Simulation summary

RPBE run on Ir2W (space group Cmcm), (001) facet finished: energy of nitrogen adsorption with the revised Perdew–Burke–Ernzerhof (RPBE) functional = -0.97 eV, energy of oxygen adsorption with the revised Perdew–Burke–Ernzerhof (RPBE) functional = -0.51 eV, difference in energy of adsorption (N minus O) at the GGA-RPBE level = -0.46 eV